Q: What does r2SCAN give for Pd4CuAl [Cmmm, orthorhombic]?
A: The n(Pd 4d) per atom summed over filled states is 9.4, the barycentre of the filled part of the Pd 4d band referenced to the Fermi energy is -2.84 eV, the n(Cu 3d) per atom summed over filled states is 9.7, the barycentre of the filled part of the Cu 3d band referenced to the Fermi energy is -2.43 eV, the n(Al 3p) per atom summed over filled states is 2.0 and the barycentre of the filled part of the Al 3p band referenced to the Fermi energy is -4.18 eV.